We ran DFT (PBE) on the neutral Cu vacancy (V_Cu) in CuP2 [P2_1/c] (phosphorus-rich, 24 atoms/cell) (remark: doubtful: it includes the strain energy of another functional's geometry) and found that its defect formation enthalpy ΔHf is 0.35 eV. We ran DFT (PBEsol) on a sheet of Al7GaTe4Se4 (remark: doubtful: the cell and its end members may not have kept one structure) and found that its mixing enthalpy ΔH_mix with respect to Ga2TeSe and Al2TeSe in the same 2D structure is -9.634 meV/atom. We ran DFT (PBEsol) on TaVN2 [P321] and found that its volume per atom is 10.3 Å³/atom. When NiSn (phase not stated) is measured, the formation enthalpy is -62.7 kJ/mol (298 K). When NiSn [Pnma] is calculated with DFT-LDA (remark: doubtful: it includes the strain energy of another functional's geometry), the enthalpy of formation is -0.27 eV atom⁻¹. We ran r2SCAN meta-GGA on Zn substituting for Mn in MnAlO3 [P-1] (1 in 6) and found that its a-axis length is 4.816 angstrom, its b lattice parameter is 4.900 angstrom, its lattice parameter c is 5.177 angstrom, its average distance from the impurity site to the 5 nearest atoms is 2.063 angstrom and its relative change in volume per atom is -1.098 %. We ran DFT-LDA on the (10-10) facet of CrMo3N4 [P-3m1] (4.9 Å thick) (remark: doubtful) and found that its work function is 5.40 eV. We ran DFT (PBEsol) on the (10-10) facet of Fe2P-type BaCl2 (20.8 Å thick) and found that its average distance from each atom to its closest neighbor is 3.068 angstrom, its geometric slab thickness excluding atomic radii is 19.61 angstrom and its separation of the closest pair of atoms is 2.943 angstrom. Measurements on SZn (P63mc) find a band gap of 3.91 eV (2H, 2 K, gap at Gamma). When wurtzite SZn is calculated with DFT (PBEsol), the calculated lowest direct band-gap energy E_dir is 1.920 eV. When the neutral O vacancy (V_O) (next to 1 Hf and 1 Zr) in ordered Hf0.25Zr0.75O2 [I-42m] (vs. pure elements, 24 atoms/cell) is calculated with DFT (PBEsol) (remark: doubtful: it includes the strain energy of another functional's geometry), the defect formation enthalpy ΔHf is 6.19 eV. When the (0001) facet of Ge2Ta [P6_222] (9.0 Å thick) is calculated with DFT (PBEsol), the work function is 4.41 eV. When a sheet of rhombohedral Sb2Te3 [R-3m] (3 layers) is calculated with r2SCAN meta-GGA, the ionization energy is 4.74 eV. We ran HSE03 on the (100) surface of Te2Se [C2] (10.8 Å film) and found that its calculated lowest direct band-gap energy E_dir is 0.939 eV. When the (110) surface of pyrite-type ZnSe2 [Pa-3] (9.0 Å film) is calculated with DFT (PBE), the specific surface energy is 0.27 J m-2. When O7Y2Zr2 pyrochlore is calculated with r2SCAN meta-GGA, the ρ is 5.423 g/cm^3, the average distance from each atom to its closest neighbor is 2.135 angstrom, the a-axis length is 10.50 angstrom and the average distance from Y to its 8 nearest neighbors is 2.445 angstrom. When the neutral S vacancy (V_S) in ordered AlSe0.5S0.5 [P-6m2] (simulation box of 32 atoms) is calculated with DFT-LDA, the calculated widest gap in the density of states around EF is 0.689 eV and the calculated E_LUMO − E_HOMO is 0.689 eV. When Zn incorporated on the Al sublattice (Zn_Al) in AlNTi2 [P6_3/mmc] (with 25% zinc) is calculated with DFT (PBE), the DOS within ~0.4 eV of EF is 0.450 states/eV per atom.